DFT results

r²SCAN molecular dynamics run on initially bare Ge(100), with buckled dimers (p(2×2)), then modified (added HF: 6.3 per nm²), recoil ejection of HF from the surface, kick along the outward normal to the group HF as a whole, which has no covalent bonds to the surface and whose F is outermost, 1.28 nm² cell at 0 K, one trajectory after a recoil of 1.415 eV (remark: may be off, as the trajectory didn't conserve energy well) finished: HF kinetic energy perpendicular to the surface at 14.8 fs = 1.20 eV, HF kinetic energy perpendicular to the surface at 29.8 fs = 0.98 eV, HF kinetic energy perpendicular to the surface at 47.8 fs = 0.78 eV, HF kinetic energy perpendicular to the surface at 65.8 fs = 0.64 eV, HF kinetic energy perpendicular to the surface at 86.8 fs = 0.53 eV, HF kinetic energy perpendicular to the surface at 110.8 fs = 0.44 eV